Within ωB97M-V//r2SCAN+rVV10, the reaction Zr(NH2)3* + F* → Zr vacancy + ZrF(NH2)3(g) at a top Zr atom (originally bonded to 6 F) on β-ZrF₄(100) surface (surface area of 1.54 nm² per cell) (remark: not checked against measurements; a state may be metastable) is found to have an energy change on desorption of the etch product of 4.51 eV.